HCOOH* → HCOO* + H* on Ir(211) precovered with 9.1 CO/nm², slab area 1.09 × 10⁻¹⁴ cm² per cell by optB88-vdW//rev-vdW-DF2 (remark: the same calculation in rev-vdW-DF2 missed its lab check on clean surfaces' barriers; any barrier to entering the layer is left out) -> apparent activation energy relative to the gas-phase reactant -0.18 eV
polar orthorhombic (Pca21) ZrO2, (101) film at 0% biaxial strain, uniform polarization reversal with the polar and spacer layers swapping roles by r²SCAN+rVV10 -> mean anion displacement relative to the cations 0.577 angstrom, effective charge per anion over the polarisation reversal path -1.97 e
ZrSi2 (Cmcm), Y on Si's site, the lowest of the inequivalent sites by optB86b-vdW on r²SCAN geometries (remark: not checked against measurements) -> solution energy of Y relative to bulk Y and bulk Si 1.85 eV
unmodified platinum (111), ordered monolayer of the phosphonic acid C10H6F17O3P (R-PO(OH)2 → RPO3H* + ½ H2, R = 1H,1H,2H,2H-perfluorodecyl) by BEEF-vdW on rev-vdW-DF2 geometries (remark: this kind of calculation missed its lab check) -> grafting density σ with minimum energy per molecule (σ = 2.5, 3 or 3.75) 3.00 molecules/nm²
amorphous indium zinc oxide with an atomic In:Zn ratio of 5:1, In atom (bonded to 6 O; 3.55 Å from the defect) at interstitial H (charge -1; as H on metal; nearest metals In at 1.9 Å, In at 1.9 Å, In at 3.1 Å, In at 3.3 Å and Zn at 3.4 Å) by r²SCAN (remark: such values missed their lab check, which had only other elements; a learned potential made the glass; usually not the lowest form at this charge) -> ¹¹⁵In quadrupolar coupling constant C_Q -265 MHz, EFG asymmetry parameter η 0.30
otherwise H-covered Si(110), band of the Si-H stretch of SiH bonded to three Si (one mode per cell) beside the reacting site before the step Si2H6(g) → SiH3* + SiH3* (at two bonded surface atoms (bare Si and bare Ge)), 1.3 nm² cell by rev-vdW-DF2 -> mean internuclear distance r of the bonds taking part in the stretch 1.509 angstrom
zinc-blende ZnSe, P_Se, q = -1, n_def = 1 × 10²⁰ cm⁻³, no scattering by free carriers by PBEsol (partly with r²SCAN force constants) + T-matrix and Boltzmann transport (remark: the same calculation in r2SCAN missed its lab check on dopants that give free carriers; the defect's scattering is probably a little low) -> lattice thermal conductivity reduction at 300 K 9.5 %, 300 K thermal resistivity rise due to defects 5.8 m K/kW
Rh(111) at a terrace loading of 1.0 F/nm², etch step *RhF3 + *F → RhF4(g) (the Rh is an adatom, and takes F from the terrace), periodic surface cell, 0.99 nm² in area by rev-vdW-DF2//r²SCAN+rVV10 (remark: not checked against measurements; its electronic state is in doubt; r2SCAN+rVV10's magnetism here may be an artefact; the initial surface has a lower form; the open-shell product is less sure) -> energy of reaction with the products at infinite separation 3.62 eV
gallium arsenide (GaAs) (F-43m), titanium on the gallium sublattice at the As-core 90° Shockley partial dislocation, Burgers vector 1/6⟨112⟩, line along ⟨110⟩, glide plane (111), core structure: glide set, with the double-period reconstruction, one defect per 16.0 Å of line by HSE06 on r²SCAN geometries (remark: not checked against measurements) -> ground-state charge of the core-segregated defect with EF at the middle of the band gap -1 e, stable q (bulk site, EF − EV = Eg/2) 0.00 e, Fermi level above the bulk VBM at which the defect in the bulk changes between charge states +1 and 0 0.29 eV, Fermi level above the bulk VBM at which the defect in the bulk changes between charge states 0 and -1 1.17 eV
tantalum nitride (TaN) (P-6m2), decohesion at a (10-10) layer of ruthenium atoms substituting for tantalum, WC-type structure, 2.95 Ru per nm² or 1 per 4 primitive surface cells, neutral cell, cleaved between planes 1.70 Å apart, N-terminated on one side and Ta-terminated on the other by r²SCAN (remark: r2SCAN probably overstates the clean faces' magnetism) -> decohesion energy for complete rigid separation 5.586 J/m²
bixbyite indium oxide, O_i–Ti_In center, charge -1, on the In site with 6 O at 2.13 to 2.23 Å, atom: Ti with 7 O at 1.81 to 2.61 Å, part of the defect by r²SCAN -> QTAIM atomic charge of Ti in the ground state 2.28 e
missing oxygen atom near the interface of o-Hf0.5Zr0.5O2(100) on a-Al2O3, distance to interface 1 = 4.2 Å, in a-Al2O3, Al coordination number 3 by HSE (remark: one site in one model; a metastable level; not converged with the cell's size; a lower structure may be missing; this method missed its lab check; includes rebonding) -> unrelaxed +2 → +1 transition level above the valence band of orthorhombic Hf0.5Zr0.5O2 5.59 eV, ionic relaxation energy in charge state +1 after a vertical transition from charge state +2 1.76 eV, unrelaxed +1 → +2 transition level above the valence band of orthorhombic Hf0.5Zr0.5O2 1.42 eV, ionic relaxation energy in charge state +2 after a vertical transition from charge state +1 2.41 eV, 1D configuration coordinate offset ΔQ, charge states +2/+1 8.3 amu^½ Å
amorphous indium zinc oxide with an atomic In:Zn ratio of 2:1, In atom (neighbours O at 2.07, 2.13, 2.17, 2.29 and 2.31 Å; H at 1.87 Å; nearest metal Zn at 3.22 Å; 1.87 Å from the defect) at an O vacancy holding two H (charge 0; as two H on metals; the missing O was bonded to 4 In; nearest metals In at 1.9 Å, In at 2.1 Å, In at 2.4 Å, In at 2.6 Å and In at 3.4 Å) by LAK on r²SCAN geometries (remark: such values missed their lab check, which had only other elements; a learned potential made the glass) -> ¹¹⁵In quadrupolar coupling constant C_Q -198 MHz, EFG asymmetry parameter η 0.77
unsupported (100) nanosheet comprising 6 cationic layers of orthorhombic Pca21-HfO2, polar axis: c, adsorbed NH3: 1 per face, cell area: 25 Å² by PBEsol on r²SCAN+rVV10 geometries (remark: not checked against measurements; the bare film is only metastable) -> reaction energy per NH3 taken up by the bare film (negative if exothermic) -1.272 eV
hydroxylated α-quartz SiO2(10-10) with 7.6 vicinal silanols nm⁻², etch step (*O)2Si(OH)2 + H2O(g) → (*O)Si(OH)3 + *OH (H2O breaking the Si-O back bond, with a neighbouring group of the surface as the proton's relay; once the site has reacted with 1 H2O), simulation box with 1.31 nm² in-plane area by transition-state theory on RPBE//r²SCAN+rVV10 (remark: r2SCAN+rVV10 missed its lab check on barriers; a higher saddle may lie on the way) -> log10 reaction rate (s⁻¹ per free site, from gas, 1 Torr, 25 °C) -24.5, log10 reaction rate (s⁻¹ per free site, from gas, 1 Torr, 250 °C) -13.6, log10 reaction rate (s⁻¹ per free site, from gas, 1 Torr, 600 °C) -7.8, decadic logarithm of the barrier-crossing rate constant in s⁻¹ from the adsorbed state at 25 °C -18.3, decadic logarithm of the barrier-crossing rate constant in s⁻¹ from the adsorbed state at 250 °C -5.6
oxygen at an interstitial site near the junction of orthorhombic-phase Hf0.5Zr0.5O2(100) and amorphous SiO2, 5.6 Å into the orthorhombic Hf0.5Zr0.5O2 from interface 2, bonded to 2 Hf + 1 O at charge 0, bonded to 2 Hf + 1 Zr at charge -2 by HISS (remark: one site in one model; shallow levels aren't counted) -> lowest-energy charge state with the Fermi level at the valence-band maximum of orthorhombic Hf0.5Zr0.5O2 0.00 e, preferred charge state with EF at the bottom of the conduction band of orthorhombic Hf0.5Zr0.5O2 -2 e
reaction Mo(PhMe)2* → Mo(PhMe)* + PhMe* on Mo(110) precovered with 1.1 PhMe per nm², slab area 1.75 × 10⁻¹⁴ cm² per cell by harmonic transition-state theory on r²SCAN+rVV10//rev-vdW-DF2 (remark: the same calculation in rev-vdW-DF2 missed its lab check on clean surfaces' barriers; the barrier may be far too high, as the path may not begin at the reactant's lowest pose; the path may rise further; any barrier to entering the layer is left out; only an estimate, as no saddle converged; may be too fast, as any rise to the separated fragments isn't counted) -> log10 γ (reaction probability per gas-phase collision with the surface, no blocking by the layer, 300 °C) 0.0
amorphous InGaZnO4 with 6.9 OH per nm², C atom (in C12H33HfN4; bonded to 3 H and C; one of 4 alike) of reacted Hf(NEtMe)4 (turned into C12H33HfN4 (with H from the slab, on Ga and O)), coverage 0.43 per nm² by r²SCAN ΔSCF on r²SCAN+rVV10 geometries (remark: its lab check passed, but had no case like this; one small patch, and a learned potential made the glass; the surface is metastable, as it has a lower form; other products may be lower) -> binding energy Eb of the carbon 1s level with respect to the vacuum level of the surface without adsorbates (calibrated to one measured line) 289.68 eV
Zr(OH)3Cl + H2O → Zr(OH)4 + HCl (gas-phase protonolysis) by PBE0-D3(BJ)//ωB97X-D3(BJ) (remark: the same calculation in ωB97M-V missed its lab check on activation energies; the saddle lies below the separated products) -> 298 K activation enthalpy for the singlet channel measured from the separated-reactant asymptote 17.3 kJ/mol
F-terminated m-HfO2(-111) (18.3 F nm⁻²), reaction Hf* + 4 F* + 4 Htfac(g) → Hf vacancy + Hf(tfac)4(g) + 4 HF(g) (tfac = trifluoroacetylacetonate) at a top Hf atom (originally bonded to 6 F; already out on the surface, 6.3 Å from its lattice site), reconstructed surface, 1.31 nm² cell by HSE06-D3(BJ)//r²SCAN+rVV10 (remark: r2SCAN+rVV10 missed its lab check on which materials etch; the surface has many rebuilt forms, and lower ones may exist; the surface is metastable, as it has a lower form) -> overall reaction energy per atom removed 2.25 eV
2H-WS2 (P63/mmc) substitutionally doped with fluorine to 3.7×10²⁰ cm⁻³ (1% of the sulfur sites), bulk, supercell with neutral dopants, fixed undoped r2SCAN+rVV10 lattice, Wyckoff site symmetry m, spin-orbit coupling omitted by TASK on r²SCAN+rVV10 geometries (remark: not checked against measurements; another form is close in energy, and other methods may prefer it) -> energy of the electron valley a fraction 0.25 from K toward H, referenced to the CBM, undoped host 0.023 eV, change upon doping in the energy offset from the CBM of the conduction valley at fractional position 0.25 on the path from K to H 0.007 eV
hydroxylated (0001) surface of wurtzite ZnO with 5.6 bridging OH groups per nm², surface O atom (bonded to H and Zn, and to Sn of the adsorbate; donating an H bond to O; 0.6 Å above the adsorbate-free surface's top heavy atom) beside the adsorbed product of the step O-SnMe(NMe2)2* + H2O → O-SnMe(NMe2)(OH)* + HNMe2 (earlier: SnMe(NMe2)3 binds at O-H and loses NMe2 as HNMe2), surface coverage 0.92 nm⁻² by r²SCAN ΔSCF on r²SCAN+rVV10 geometries (remark: its lab check passed, but had no case like this; the slab has an unscreened polarization field; the slab's own field lowers the top's lines by roughly 0.2 eV against the substrate's; the product may have lower forms) -> binding energy Eb of the oxygen 1s level with respect to the vacuum level of the surface without adsorbates (calibrated to one measured line) 534.37 eV, ΔEB(O 1s) relative to the substrate line 1.09 eV, initial-state contribution to the O 1s core-level shift relative to the substrate peak 0.18 eV
cristobalite-like germanium diselenide (I-42d), Mo_i by DD-RSH-CAM (remark: a lower state may be missing; this method missed its lab check on levels) -> 300 K emission peak width (FWHM) for capture of a VBM hole by the +1 charge state 0.25 eV
amorphous gallium zinc oxide with an atomic Ga:Zn ratio of 1:2, O atom (bonded to 1 Ga and 3 Zn; 3.76 Å from the defect) at interstitial H (charge -1; as a hydroxyl; nearest metals Zn at 2.2 Å, Zn at 2.4 Å, Zn at 2.4 Å, Zn at 2.5 Å and Zn at 2.6 Å) by r²SCAN (remark: not checked against measurements; a learned potential made the glass; metals trap two of the electrons, and in HSE06 such forms are almost never as stable as charge +1; includes a lasting rearrangement of the glass; without the cell's charged background, about 0.2 eV higher per unit of positive charge; with the core hole its sign may differ) -> initial-state O 1s core-level shift (CLS) from the mean O binding energy in the defect-free film 0.03 eV, initial-state oxygen 1s core-electron binding energy minus that of the same atom without the defect -0.28 eV